{"formula": "octalithium stannate (Li8SnO6)", "sg": "P63cm", "xc": "rigid-ion Morse (force field)", "shear modulus (Hill average) [GPa]": 21.12, "Young's modulus (Hill average) [GPa]": 59.28, "elastic constant C11 [GPa]": 125.1, "elastic constant C12 [GPa]": 101.0, "elastic constant C13 [GPa]": 75.88, "elastic constant C33 [GPa]": 165.1}
{"formula": "magnesium ruthenium oxide MgRuO3", "sg": "R-3", "xc": "PET-OMat-S (machine-learned potential)", "shear modulus (Hill average) [GPa]": 49.61, "Young's modulus (Hill average) [GPa]": 133.9, "elastic constant C11 [GPa]": 188.8, "elastic constant C12 [GPa]": 117.1, "elastic constant C13 [GPa]": 123.2, "elastic constant C33 [GPa]": 240.6}
{"formula": "GdFePt intermetallic", "sg": "Imma", "xc": "PET-OMat-S (machine-learned potential)", "shear modulus (Hill average) [GPa]": 54.71, "Young's modulus (Hill average) [GPa]": 143.5}
{"formula": "strontium aluminum tin hydride SrAlSnH", "sg": "P3m1", "xc": "PET-OMAD-S (machine-learned potential)", "shear modulus (Hill average) [GPa]": 28.93, "Young's modulus (Hill average) [GPa]": 70.57, "elastic constant C11 [GPa]": 104.8, "elastic constant C12 [GPa]": 31.59, "elastic constant C13 [GPa]": 23.55, "elastic constant C33 [GPa]": 45.23}
{"formula": "ordered AgAl0.5Ga0.5S2", "sg": "I-4", "xc": "PET-MAD-S 1.6 (machine-learned potential)", "shear modulus (Hill average) [GPa]": 20.45, "Young's modulus (Hill average) [GPa]": 55.33, "elastic constant C11 [GPa]": 84.33, "elastic constant C12 [GPa]": 55.42, "elastic constant C13 [GPa]": 53.75, "elastic constant C33 [GPa]": 72.02}
{"formula": "half-Heusler ScNiBi", "sg": "F-43m", "xc": "MACE-MPA-0 (machine-learned potential)", "shear modulus (Hill average) [GPa]": 51.21, "Young's modulus (Hill average) [GPa]": 130.5, "elastic constant C11 [GPa]": 167.6, "elastic constant C12 [GPa]": 60.92, "elastic constant C44 [GPa]": 49.83, "Poisson's ratio (Hill average)": 0.275}
{"formula": "RbAu3Se2", "sg": "P-3m1", "xc": "MACE-MPA-0 (machine-learned potential)", "shear modulus (Hill average) [GPa]": 3.64, "Young's modulus (Hill average) [GPa]": 9.61, "elastic constant C11 [GPa]": 14.60, "elastic constant C12 [GPa]": 8.92, "elastic constant C13 [GPa]": 7.49, "elastic constant C33 [GPa]": 8.37}
{"formula": "palladium sulfide (PdS)", "sg": "P63mc", "xc": "MACE-MPA-0 (machine-learned potential)", "remark": "doubtful: it relaxed to a cell whose proportions differ from the given one's by over 8%", "shear modulus (Hill average) [GPa]": 5.61, "Young's modulus (Hill average) [GPa]": 16.46, "energy relative to the P42/m structure [meV/atom]": 271.8, "Poisson's ratio (Hill average)": 0.467, "longitudinal speed of sound in a polycrystal [km/s]": 4.019, "transverse speed of sound in a polycrystal [km/s]": 1.006}
{"formula": "ordered Cd0.5Hg0.5Te", "sg": "P-4m2", "xc": "DFT-PBEsol", "shear modulus (Hill average) [GPa]": 13.96, "Young's modulus (Hill average) [GPa]": 37.66, "elastic constant C11 [GPa]": 64.54, "elastic constant C12 [GPa]": 24.61, "elastic constant C13 [GPa]": 36.15, "elastic constant C33 [GPa]": 52.26}
{"formula": "wurtzite Si0.5Ge0.5", "xc": "DFT-PBEsol", "shear modulus (Hill average) [GPa]": 57.13, "Young's modulus (Hill average) [GPa]": 138.9, "energy relative to the Cm structure [meV/atom]": 16.27}
{"formula": "silver antimony sulfide (AgSbS2)", "sg": "R-3", "xc": "PET-MAD-S 1.6 (machine-learned potential)", "shear modulus (Hill average) [GPa]": 12.36, "Young's modulus (Hill average) [GPa]": 32.40, "elastic constant C11 [GPa]": 56.12, "elastic constant C12 [GPa]": 25.65, "elastic constant C13 [GPa]": 22.12, "elastic constant C33 [GPa]": 26.88}
{"formula": "CdCu5 intermetallic", "sg": "P6/mmm", "xc": "PET-OMAD-S (machine-learned potential)", "shear modulus (Hill average) [GPa]": 47.18, "Young's modulus (Hill average) [GPa]": 125.2, "elastic constant C11 [GPa]": 185.7, "elastic constant C12 [GPa]": 92.30, "elastic constant C13 [GPa]": 78.89, "elastic constant C33 [GPa]": 214.5}